First-principles data

compound & symmetry & theory & remark & energy of mixing ΔE$_{mix}$ (reference states: ZrGeS$_{3}$Se and ZrPbS$_{3}$Se, both in space group Cmc21) [meV/atom] \\
\hline
Zr$_{2}$PbGeS$_{6}$Se$_{2}$ & Cm, No. 8 & r2SCAN+D3(BJ) & doubtful: the cell and its end members may not have kept one structure & 16.12 \\